Computed values

## bare NiSi(010), in the setting Pnma, whose b is the shortest axis, surface Ni atom (bonded to 6 Si, and to Ru of the adsorbate; 1.5 Å below the adsorbate-free surface's top heavy atom) beside reacted RuO4 (split into O3Ru (on Ni and Si) and O (on Si)), coverage 0.89 per nm²
PBEsol ΔSCF on r²SCAN+rVV10 geometries results
remark: its lab check passed, but had no case like this; the thin slab distorts; the surface is metastable, as it has a lower form; its calibration, in a metal, may not carry over; other products may be lower
Fermi-referenced Ni 2p3/2 XPS binding energy calibrated to a single measured peak: 853.42 eV

## bare (110) face of NiAl, surface Ni atom (bonded to 6 Al and 4 Ni, and to Mo of the adsorbate; 0.1 Å below the adsorbate-free surface's top heavy atom; one of 2 alike) beside reacted Mo(CO)6 (split into C5MoO5 (on Al and Ni) and CO (on Ni)), adsorbed at an areal density of 1.08/nm²
RPBE ΔSCF on r²SCAN+rVV10 geometries results
remark: its lab check passed, but had no case like this; other products may be lower
Fermi-referenced Ni 2p3/2 XPS binding energy calibrated to a single measured peak: 852.58 eV
XPS chemical shift of Ni 2p3/2 from the substrate component: -0.29 eV